First-principles data

With r2SCAN, we obtain for LaAlGeO₅ (C2/c) a lanthanum electric field gradient (V_zz) of 23.9 ×10²¹ V/m², a La-site field-gradient asymmetry parameter of 0.18, a magnitude of the La quadrupole coupling constant of 119 MHz, a highest nuclear quadrupole resonance frequency of lanthanum of 25.4 MHz, an aluminum electric field gradient (V_zz) of -4.76 ×10²¹ V/m² and an Al-site field-gradient asymmetry parameter of 0.46.
With r2SCAN, we obtain for Sr₂Pd₃AuAl₄ (P4̄m2) a strontium electric field gradient (V_zz) of 1.56 ×10²¹ V/m², a Sr-site field-gradient asymmetry parameter of 0.34, a magnitude of the Sr quadrupole coupling constant of 11.5 MHz and a highest nuclear quadrupole resonance frequency of strontium of 1.90 MHz.
Calculations on KNaCu₂Se₂ (P3̄m1) with r2SCAN yield a selenium electric field gradient (V_zz) of -8.76 ×10²¹ V/m² and a Se-site field-gradient asymmetry parameter of 0.00.
With r2SCAN+rVV10, we obtain for Pr3Au3Sb4 (I-43d) an antimony electric field gradient (V_zz) of -24.5 ×10²¹ V/m², a Sb-site field-gradient asymmetry parameter of 0.00, a magnitude of the Sb quadrupole coupling constant of 321 MHz and a highest nuclear quadrupole resonance frequency of antimony of 96.4 MHz.
With r2SCAN, we obtain for Ti₂CoIr₂AgAl₂ (P4̄m2) a titanium electric field gradient (V_zz) of -0.10 ×10²¹ V/m², a Ti-site field-gradient asymmetry parameter of 0.75, a magnitude of the Ti quadrupole coupling constant of 0.621 MHz, a highest nuclear quadrupole resonance frequency of titanium of 0.125 MHz, a cobalt electric field gradient (V_zz) of 0.31 ×10²¹ V/m² and a Co-site field-gradient asymmetry parameter of 0.00.
With r2SCAN+rVV10, we obtain for BaSrAg₂As₂ (P3̄m1) a barium electric field gradient (V_zz) of -1.97 ×10²¹ V/m², a Ba-site field-gradient asymmetry parameter of 0.00, a magnitude of the Ba quadrupole coupling constant of 11.2 MHz, a highest nuclear quadrupole resonance frequency of barium of 5.62 MHz, a strontium electric field gradient (V_zz) of 0.20 ×10²¹ V/m² and a Sr-site field-gradient asymmetry parameter of 0.00.
Calculations on MgZn₄Co₆O₁₆ (Cm) with r2SCAN+U yield a magnesium electric field gradient (V_zz) of 1.72 ×10²¹ V/m², a Mg-site field-gradient asymmetry parameter of 0.92, a magnitude of the Mg quadrupole coupling constant of 8.27 MHz and a highest nuclear quadrupole resonance frequency of magnesium of 2.22 MHz.
Calculations on Ag₂CdCl₄ (I4̄2m) with r2SCAN+rVV10 yield a silver electric field gradient (V_zz) of -4.62 ×10²¹ V/m², an Ag-site field-gradient asymmetry parameter of 0.00, a cadmium electric field gradient (V_zz) of -0.055 ×10²¹ V/m², a Cd-site field-gradient asymmetry parameter of 0.00, a chlorine electric field gradient (V_zz) of 7.63 ×10²¹ V/m² and a Cl-site field-gradient asymmetry parameter of 0.52.
With r2SCAN+rVV10, we obtain for Y₂BiAs (R3̄m) an arsenic electric field gradient (V_zz) of -1.26 ×10²¹ V/m², an As-site field-gradient asymmetry parameter of 0.00, a magnitude of the As quadrupole coupling constant of 9.48 MHz and a highest nuclear quadrupole resonance frequency of arsenic of 4.74 MHz.
With r2SCAN, we obtain for Ra₂Ag₅CmS₆ (C2/m) a radium electric field gradient (V_zz) of -4.98 ×10²¹ V/m² and a Ra-site field-gradient asymmetry parameter of 1.
With r2SCAN+rVV10, we obtain for Li₂Pb₂US₆ (C2/m) a uranium electric field gradient (V_zz) of 8.23 ×10²¹ V/m² and a U-site field-gradient asymmetry parameter of 0.21.
Calculations on CoNi₁₅Ge₄ (P4/mmm) with r2SCAN yield a cobalt electric field gradient (V_zz) of -5.39 ×10²¹ V/m², a Co-site field-gradient asymmetry parameter of 0.00, a magnitude of the Co quadrupole coupling constant of 54.8 MHz and a highest nuclear quadrupole resonance frequency of cobalt of 11.7 MHz.
With r2SCAN, we obtain for BaCaMg₂Sn₂ (P3̄m1) a barium electric field gradient (V_zz) of -2.12 ×10²¹ V/m², a Ba-site field-gradient asymmetry parameter of 0.00, a magnitude of the Ba quadrupole coupling constant of 12.1 MHz, a highest nuclear quadrupole resonance frequency of barium of 6.06 MHz, a calcium electric field gradient (V_zz) of 0.05 ×10²¹ V/m² and a Ca-site field-gradient asymmetry parameter of 0.00.
With r2SCAN+rVV10, we obtain for Mn₂TaSe₆ (C2/m) a manganese electric field gradient (V_zz) of 1.52 ×10²¹ V/m², a Mn-site field-gradient asymmetry parameter of 0.02, a magnitude of the Mn quadrupole coupling constant of 12.1 MHz, a highest nuclear quadrupole resonance frequency of manganese of 3.64 MHz, a tantalum electric field gradient (V_zz) of 14.1 ×10²¹ V/m² and a Ta-site field-gradient asymmetry parameter of 0.47.
Calculations on BaAg (Cmcm) with r2SCAN yield a barium electric field gradient (V_zz) of 2.99 ×10²¹ V/m², a Ba-site field-gradient asymmetry parameter of 0.36, a magnitude of the Ba quadrupole coupling constant of 17.1 MHz, a highest nuclear quadrupole resonance frequency of barium of 8.72 MHz, a silver electric field gradient (V_zz) of 5.15 ×10²¹ V/m² and an Ag-site field-gradient asymmetry parameter of 0.69.
With r2SCAN+rVV10, we obtain for C₂₄H₄₀O₂ (P1̄) an oxygen electric field gradient (V_zz) of -17.5 ×10²¹ V/m², an O-site field-gradient asymmetry parameter of 0.90, a magnitude of the O quadrupole coupling constant of 10.8 MHz and a highest nuclear quadrupole resonance frequency of oxygen of 2.91 MHz.
Calculations on PbPtH₂F₈ (C2/m) with r2SCAN+rVV10 yield a lead electric field gradient (V_zz) of -34.1 ×10²¹ V/m², a Pb-site field-gradient asymmetry parameter of 0.50, a hydrogen electric field gradient (V_zz) of 1.99 ×10²¹ V/m², a H-site field-gradient asymmetry parameter of 0.03, a magnitude of the H quadrupole coupling constant of 0.137 MHz and a highest nuclear quadrupole resonance frequency of hydrogen of 0.104 MHz.
Calculations on Rb₃Ce₂ThS₆ (C2/m) with r2SCAN+rVV10 yield a thorium electric field gradient (V_zz) of 10.7 ×10²¹ V/m², a Th-site field-gradient asymmetry parameter of 0.03, a magnitude of the Th quadrupole coupling constant of 804 MHz and a highest nuclear quadrupole resonance frequency of thorium of 241 MHz.
With r2SCAN+rVV10, we obtain for C₁₀H₁₁F₃O₂S (P2₁) a sulfur electric field gradient (V_zz) of -19.5 ×10²¹ V/m², a S-site field-gradient asymmetry parameter of 0.30, a magnitude of the S quadrupole coupling constant of 32.8 MHz and a highest nuclear quadrupole resonance frequency of sulfur of 16.7 MHz.
With r2SCAN+rVV10, we obtain for Na3Ba3Bi2As (P-62m) a sodium electric field gradient (V_zz) of -0.38 ×10²¹ V/m², a Na-site field-gradient asymmetry parameter of 0.79, a magnitude of the Na quadrupole coupling constant of 0.952 MHz, a highest nuclear quadrupole resonance frequency of sodium of 0.524 MHz, a barium electric field gradient (V_zz) of 6.86 ×10²¹ V/m² and a Ba-site field-gradient asymmetry parameter of 0.12.
With r2SCAN, we obtain for Ba₃Ag₄Al₄ (I4̄3m) an aluminum electric field gradient (V_zz) of -0.27 ×10²¹ V/m², an Al-site field-gradient asymmetry parameter of 0.00, a magnitude of the Al quadrupole coupling constant of 0.963 MHz and a highest nuclear quadrupole resonance frequency of aluminum of 0.289 MHz.
Calculations on Mg5Ag (P4/mmm) with r2SCAN yield a silver electric field gradient (V_zz) of 1.69 ×10²¹ V/m² and an Ag-site field-gradient asymmetry parameter of 0.00.
Calculations on Ba4GaAl3 (Pmm2) with r2SCAN yield a gallium electric field gradient (V_zz) of 4.29 ×10²¹ V/m², a Ga-site field-gradient asymmetry parameter of 0.90, a magnitude of the Ga quadrupole coupling constant of 17.7 MHz and a highest nuclear quadrupole resonance frequency of gallium of 10.0 MHz.
With r2SCAN, we obtain for LaCu₄Ga (Cmmm) a lanthanum electric field gradient (V_zz) of 5.37 ×10²¹ V/m², a La-site field-gradient asymmetry parameter of 0.06, a magnitude of the La quadrupole coupling constant of 26.8 MHz, a highest nuclear quadrupole resonance frequency of lanthanum of 5.73 MHz, a gallium electric field gradient (V_zz) of 1.83 ×10²¹ V/m² and a Ga-site field-gradient asymmetry parameter of 0.69.
With r2SCAN, we obtain for Sc₁₁Ag₄Al₉ (Cmmm) a silver electric field gradient (V_zz) of 5.21 ×10²¹ V/m² and an Ag-site field-gradient asymmetry parameter of 0.89.
With r2SCAN+rVV10, we obtain for RbRaBi (P6₃/mmc) a bismuth electric field gradient (V_zz) of -3.34 ×10²¹ V/m², a Bi-site field-gradient asymmetry parameter of 0.00, a magnitude of the Bi quadrupole coupling constant of 34.1 MHz and a highest nuclear quadrupole resonance frequency of bismuth of 5.68 MHz.
With r2SCAN, we obtain for Mg₄TaRh₅ (P4/mmm) a tantalum electric field gradient (V_zz) of 8.34 ×10²¹ V/m², a Ta-site field-gradient asymmetry parameter of 0.00, a magnitude of the Ta quadrupole coupling constant of 639 MHz and a highest nuclear quadrupole resonance frequency of tantalum of 137 MHz.
With r2SCAN, we obtain for Fe2Pd3Pt4 (C2/m) an iron electric field gradient (V_zz) of -2.33 ×10²¹ V/m² and a Fe-site field-gradient asymmetry parameter of 0.09.
With r2SCAN, we obtain for MgTi₄AlN₂ (P6̄m2) a magnesium electric field gradient (V_zz) of -1.83 ×10²¹ V/m², a Mg-site field-gradient asymmetry parameter of 0.00, a magnitude of the Mg quadrupole coupling constant of 8.83 MHz, a highest nuclear quadrupole resonance frequency of magnesium of 2.65 MHz, an aluminum electric field gradient (V_zz) of -4.25 ×10²¹ V/m² and an Al-site field-gradient asymmetry parameter of 0.00.
With r2SCAN, we obtain for Ta2Ru5GaB2 (P4/mbm) a tantalum electric field gradient (V_zz) of 12.6 ×10²¹ V/m², a Ta-site field-gradient asymmetry parameter of 0.29, a magnitude of the Ta quadrupole coupling constant of 966 MHz, a highest nuclear quadrupole resonance frequency of tantalum of 205 MHz, a gallium electric field gradient (V_zz) of 2.71 ×10²¹ V/m² and a Ga-site field-gradient asymmetry parameter of 0.00.
With r2SCAN, we obtain for NaCuSe3 (C2/c) a sodium electric field gradient (V_zz) of 0.43 ×10²¹ V/m², a Na-site field-gradient asymmetry parameter of 0.77, a magnitude of the Na quadrupole coupling constant of 1.09 MHz, a highest nuclear quadrupole resonance frequency of sodium of 0.597 MHz, a copper electric field gradient (V_zz) of 4.48 ×10²¹ V/m² and a Cu-site field-gradient asymmetry parameter of 0.31.
With r2SCAN, we obtain for Sr₂BN₂Cl (Pnma) a boron electric field gradient (V_zz) of -3.53 ×10²¹ V/m², a B-site field-gradient asymmetry parameter of 0.03, a magnitude of the B quadrupole coupling constant of 3.46 MHz, a highest nuclear quadrupole resonance frequency of boron of 1.73 MHz, a chlorine electric field gradient (V_zz) of -1.69 ×10²¹ V/m² and a Cl-site field-gradient asymmetry parameter of 0.74.